Simulation summary

compound	symmetry	system	method	remark	result
O/GaAs(110) with 2.2 O atoms nm⁻² adsorbed on the originally clean surface	-	reaction H2O(g) → O(surface) + H2(g), 1.35 nm² cell	rev-vdW-DF2//r2SCAN+rVV10	r2SCAN+rVV10 missed its lab check on metals; a rebuilt layer, which a real surface needn't reach	average ΔE of reaction over the coverage range from zero to the present coverage -0.10 eV
hydroxylated α-Al2O3(0001) (15.3 bridging OH/nm²)	-	C atom (in a molecule with no bond to the surface; bonded to H, 2 C and Ru; C-C 1.41 to 1.42 Å, C-Ru 2.21 Å; one of 6 alike) of intact adsorbed (benzene)(1,3-cyclohexadiene)ruthenium, coverage 0.73 per nm²	PBEsol ΔSCF on r2SCAN+rVV10 geometries	its lab check passed, but had no case like this	C 1s BE (vs. E_vac of the adsorbate-free surface, one-point calibration to experiment) 289.47 eV
NaCl	Fm-3m, no. 225	in tension along [100], other stresses relaxed	PBEsol	past the first instability in r2SCAN	true stress at 10.6% tensile strain 2.67 GPa; true stress at 11.2% tensile strain 2.71 GPa; true stress at 11.9% tensile strain 2.74 GPa; true stress at 12.5% tensile strain 2.78 GPa; true stress at 13.1% tensile strain 2.80 GPa; true stress at 13.8% tensile strain 2.82 GPa
monoclinic ZrO2	P21/c	Os on Zr's site, charge +1, spin 3/2, about C1 symmetry, nucleus: O with 1 Os at 2.03 Å and 3 Zr at 2.19 to 2.35 Å, 2.03 Å from the atom with the most spin	r2SCAN on HSE06 geometries	-	¹⁷O quadrupolar coupling constant C_Q -3.28 MHz; N↑ − N↓ in the atom's Voronoi cell 0.104 electrons
O_i near the a-ZrO2/a-Al2O3 interface	-	5.5 Å into the amorphous Al2O3 from interface 1, bonded to 2 Al + 1 O at charge 0, bonded to 4 Al at charge -2	HISS	one site in one model; includes a wider rearrangement of the stack; not converged with the cell's size; the same calculation in HSE06 missed its lab check	E_t − E_v (0/-2), a-ZrO2 2.33 eV
Ca segregant at the Σ3 (112)[1-10] STGB in bcc Mo	-	one solute atom per 0.73 nm²	PBEsol	only its sign in r2SCAN was checked against measurements	Rice-Wang embrittlement energy per solute atom, signed negative for embrittlers and positive for cohesion enhancers, solute at its lowest-energy site on either fracture surface -3.90 eV
unsupported 6-cation-layer (001) slab cleaved from ferroelectric o-ZrO2 (Pca21)	-	polar axis c, 1×2 cell, with 2 × (OH⁻ added on the positive face and H⁺ added on the negative face), doped with 1 Be for Zr and 1 O vacancy per 53 Å² cell, dopants in the outermost cation layer at the polarization's negative face	r2SCAN+rVV10	not checked against measurements	ECN_av(Be) 2.9; mean Be bond distance 1.539 Å; average Bader charge of Be 1.72 e; minimum Be–oxygen vacancy separation 2.23 Å; mean change of the bond vectors well away from the dopants 0.01 Å
clean c(4×4)β surface of AlAs(001)	-	reaction HCl(g) → Cl* + H* (dissociative adsorption) at the two atoms of one dimer (bare As and bare As), the dimer is the middle one of its block, 1.28 nm² cell	HSE06-D3(BJ)//r2SCAN+rVV10	not checked against measurements	energy of adsorption of the unreacted species (exothermic taken as negative) -0.24 eV; ΔE_rxn (separated reactants → product) 0.52 eV
h-BN	P6_3/mmc, no. 194	complex formed by a Be dopant on a B site and a C dopant on a N site (Be_B–C_N), at the measured lattice, charge 0, spin 1, about C2v symmetry	HSE06	such values missed their lab check; the ground state is unsure; not corrected for spin contamination; values under 150 MHz may be the supercell's	spin-spin dipolar zero-field splitting parameter D 19186 MHz; magnitude of the zero-field splitting parameter E (spin-spin contribution only) 9 MHz
Br-substituted ZnSe (F-43m, 3.12% Br occupancy on the Se site, 6.9×10²⁰ cm⁻³)	-	periodic array of neutral dopants, at the undoped r2SCAN lattice, no spin-orbit coupling	HSE06 on r2SCAN geometries	not checked against measurements	rms electron–impurity matrix element times supercell volume at momentum transfer 0.55 Å⁻¹, 1.38 eV from the band edge 21 eV Å³
α-cristobalite SiO2(101) with a single-silanol density of 4.9 nm⁻²	-	reaction O-SiH(NMe2)(OH)* + H2O → O-SiH(OH)2* + HNMe2 (co-reactant's ligand exchange; following O-H* + SiH(NMe2)3 → O-SiH(NMe2)2* + HNMe2 and then O-SiH(NMe2)2* + H2O → O-SiH(NMe2)(OH)* + HNMe2; the grafted Si is bonded to one O of the surface), 1.63 nm² cell	r2SCAN+rVV10	this method missed its lab check on barriers; a higher saddle may lie on the way	activation energy from the adsorbed state 0.79 eV; energy of the activated complex with the isolated reactants taken as zero -0.11 eV
dissociative electron attachment to gas-phase LaCl3(CO) yielding Cl⁻ and LaCl2(CO)	-	-	r2SCAN-D4//ωB97X-D3(BJ)	not checked against measurements	0 K thermochemical limit for the reaction 1.12 eV
the aqueous reaction S(O)2(OH)(OOH) + SiH(SiH3)(OSiH3)2 → H2SO4 + SiH(OSiH3)3	-	undissociated molecules at 1 mol/L in pure water, no explicit solvent	ωB97M-V/SMD//B3LYP-D4	checked against only a few measurements	Δ_rG(25 °C) -574.6 kJ mol⁻¹; electronic reaction energy -582.2 kJ mol⁻¹
Al(N(CH3)2)3 adsorbed on Al/Sc-terminated Al3Sc(111) precovered with 3.4 N(CH3)2 per nm²	-	2.03 nm² cell	optB88-vdW//rev-vdW-DF2	the same calculation in rev-vdW-DF2 missed its lab check on clean surfaces; it binds differently on the clean surface	ΔE_ads relative to the clean surface (positive = weaker adsorption) 1.32 eV
Ga vacancy-H complex in the near-interface region of Al2SiO5 on (0001) GaN	-	3.5 Å into the GaN from interface 1, the Ga face, (0001), of GaN against Al2SiO5	TASK	one site in one model; the defect moves or rebonds away from this site; includes a wider rearrangement of the stack; the same calculation in HSE06 missed its lab check	Fermi level position above the GaN VBM where the stable charge state changes between +2 and -1 0.92 eV
inverse spinel O4SnZn2	P4_122, no. 91	potassium substitutional on zinc, Wyckoff position 4c, coordinated by 4 O at an average distance of 1.99 Å	r2SCAN with HSE06 band edges	a further charge may be stable; this method missed its lab check	most positive stable charge 0.00 e; lowest charge state that is stable -1 e